DFT results

formula, system, theory, remark, A_dip(¹⁸¹Ta) (A∥ = A_iso + 2A_dip) [MHz]
monoclinic HfO2, "interstitial Ta, charge +2, spin 1/2, about C1 symmetry, nucleus: Ta with 7 O at 2.07 to 2.39 Å and 2 Hf at 2.54 to 2.76 Å, part of the defect and with the most spin", HSE06 hybrid DFT, "transition-metal guests' couplings missed their lab check; the orbital term is left out, and may be large; the isotropic part lacks core polarization; in a test radical the isotropic part was over 25% off the all-electron value", 64.9
Si, "Ta on a lattice site, charge -1, spin 1, about Td symmetry, nucleus: Ta with 4 Si at 2.49 Å, part of the defect and with the most spin", DD-PBE0 on HSE06 geometries, "transition-metal guests' couplings missed their lab check; the orbital term is left out, and may be large; the isotropic part lacks core polarization", 0.00
β-Si3N4, "interstitial Ta, charge 0, spin 1/2, about S6 symmetry, nucleus: Ta with 6 N at 2.44 Å and 6 Si at 2.76 Å, part of the defect and with the most spin", DD-PBE0 on HSE06 geometries, "transition-metal guests' couplings missed their lab check; the orbital term is left out, and may be large; the isotropic part lacks core polarization", -1.48